Within r2SCAN+D4, GeAs in No. 81 is found to have a formation energy of 0.03 eV/atom.